DFT results

According to a fit to the RPA's screening (on r2SCAN's bands), AlInCu2Se4 (#82) has an inverse range of the screening of 1.20 Å⁻¹.